{"compound": "an extra Ru atom in amorphous Hf41Si11N48", "system": "relaxed from the largest voids, mean over sites", "method": "r2SCAN", "remark": "a learned potential made the glass", "Bader charge of Ru at the saddle point of the lowest-barrier hop [e]": -0.80, "Bader volume of Ru at the saddle point of the lowest-barrier hop [Å^3]": 21.0, "magnetic moment of Ru at the saddle point of the jump with the lowest migration barrier [μB]": 0.1, "nearest-neighbor distance of Ru at the saddle point of the lowest-barrier hop [Å]": 2.19}
{"compound": "gaseous Au(C2H4)⁺", "system": "singlet, cation of: (ethylene)gold", "method": "ωB97X-D3(BJ)", "centre-to-ligand Au–C distance [Å]": 2.195}